1. initially bare Cu(110), after adsorbing 2.8 S per nm², reaction 1/2 S2(g) → S(surface), 0.72 nm² cell: RPBE//r²SCAN+rVV10 (remark: r2SCAN+rVV10 missed its lab check) average reaction energy from zero to this coverage -1.97 eV, mean reaction energy between 1.4 nm⁻² and this coverage -1.97 eV
2. initially clean Al(111) after adsorption of 7.3 S atoms per nm², reaction H2S(g) → S(surface) + H2(g), surface unit cell of 0.83 nm²: rev-vdW-DF2//r²SCAN+rVV10 (remark: r2SCAN+rVV10 missed its lab check; a rebuilt layer, which a real surface needn't reach) average reaction energy from zero to this coverage -1.73 eV
3. initially bare β-Si3N4(10-10), after replacing 1.5 N per nm² by 3 Cl each, reaction N(surface) + 3 HCl(g) → 3 Cl(surface) + NH3(g), 1.32 nm² cell: rev-vdW-DF2//r²SCAN+rVV10 (remark: not checked against measurements; a rebuilt layer, which a real surface needn't reach) average reaction energy from zero to this coverage -5.38 eV, mean reaction energy between 0.8 nm⁻² and this coverage -3.58 eV
4. α-quartz SiO₂(0001) with an initial geminal silanol density of 9.7 OH nm⁻², following HF adsorption at 2.8 nm⁻², reaction HF(g) → HF(surface, split or whole), surface unit cell of 1.44 nm²: rev-vdW-DF2//r²SCAN+rVV10 (remark: not checked against measurements) average reaction energy from zero to this coverage -0.69 eV, mean reaction energy between 1.4 nm⁻² and this coverage -0.74 eV
5. Si(111):H, one H on each top Si atom, after substituting F for 0.9 H per nm², reaction H(surface) + 1/2 F2(g) → F(surface) + 1/2 H2(g), surface unit cell of 1.15 nm²: rev-vdW-DF2//r²SCAN+rVV10 (remark: r2SCAN+rVV10 missed its lab check on metals) average reaction energy from zero to this coverage -3.69 eV
6. initially clean Ni(100) after adsorption of 4.2 H atoms per nm², reaction 1/2 H2(g) → H(surface), surface unit cell of 0.96 nm²: r²SCAN+rVV10 (remark: this method missed its lab check; a rebuilt layer, which a real surface needn't reach) average reaction energy from zero to this coverage -0.62 eV, mean reaction energy between 1.0 nm⁻² and this coverage -0.62 eV
7. rearranged form of amorphous Al2O3 with OH, after replacing 0.9 OH per nm² by F, reaction OH(surface) + 1/2 F2(g) → F(surface) + 1/2 O2(g) + 1/2 H2(g), 1.11 nm² cell: RPBE//r²SCAN+rVV10 (remark: not checked against measurements; one patch of a glass that a learned potential made) average reaction energy from zero to this coverage -0.98 eV
8. initially bare InP(110), after adsorbing 8.2 F per nm², reaction F(g) → F(surface), 1.47 nm² cell: HSE06//r²SCAN+rVV10 (remark: r2SCAN+rVV10 missed its lab check on metals; a rebuilt layer, which a real surface needn't reach) average reaction energy from zero to this coverage -4.11 eV
9. hydroxylated monoclinic ZrO₂(1̄11), with 4.5 bridging OH per nm², after replacing 0.8 OH per nm² by Br, reaction OH(surface) + HBr(g) → Br(surface) + H2O(g), surface unit cell of 1.33 nm²: rev-vdW-DF2//r²SCAN+rVV10 (remark: not checked against measurements) average reaction energy from zero to this coverage -0.66 eV
10. initially clean Ag(100) after adsorption of 6.0 Br atoms per nm², reaction Br(g) → Br(surface), surface unit cell of 1.33 nm²: r²SCAN+rVV10 (remark: this method missed its lab check) average reaction energy from zero to this coverage -3.21 eV
11. initially clean Pt(111) after adsorption of 3.7 H atoms per nm², reaction 1/2 H2(g) → H(surface), surface unit cell of 0.80 nm²: r²SCAN+rVV10 (remark: this method missed its lab check; r2SCAN+rVV10's magnetism here may be an artefact) average reaction energy from zero to this coverage -0.57 eV, mean reaction energy between 1.2 nm⁻² and this coverage -0.56 eV
12. HBr/a-InGaZnO₄ (coverage 1.7 nm⁻², clean starting surface), reaction HBr(g) → HBr(surface, split or whole), surface unit cell of 1.16 nm²: RPBE//r²SCAN+rVV10 (remark: not checked against measurements; a rebuilt layer, which a real surface needn't reach; one patch of a glass that a learned potential made) average reaction energy from zero to this coverage -1.84 eV, mean reaction energy between 0.9 nm⁻² and this coverage -1.68 eV
13. initially clean AlN(101̄0) after adsorption of 13.0 F atoms per nm², reaction F(g) → F(surface), surface unit cell of 0.93 nm²: r²SCAN+rVV10 (remark: not checked against measurements; a rebuilt layer, which a real surface needn't reach; not fully relaxed) average reaction energy from zero to this coverage -4.94 eV
14. initially bare Mo(100), after adsorbing 30.3 F per nm², reaction F(g) → F(surface), 0.79 nm² cell: RPBE//r²SCAN+rVV10 (remark: r2SCAN+rVV10 missed its lab check; a rebuilt layer, which a real surface needn't reach; its electronic state is in doubt; r2SCAN+rVV10's magnetism here may be an artefact) average reaction energy from zero to this coverage -4.18 eV
15. clean (101̄0) surface of GaN following HF adsorption to a coverage of 9.1 molecules/nm², reaction HF(g) → HF(surface, split or whole), surface unit cell of 0.99 nm²: RPBE//r²SCAN+rVV10 (remark: not checked against measurements; a rebuilt layer, which a real surface needn't reach) average reaction energy from zero to this coverage -1.60 eV, mean reaction energy between 6.1 nm⁻² and this coverage -0.31 eV
16. initially unpassivated, dimerized germanium (100) in the buckled p(2×2) structure, after adsorbing 1.6 nitrogen atoms per nm², reaction 1/2 N2(g) → N(surface), surface unit cell of 1.28 nm²: r²SCAN+rVV10 (remark: this method missed its lab check on metals; a rebuilt layer, which a real surface needn't reach) average reaction energy from zero to this coverage 0.20 eV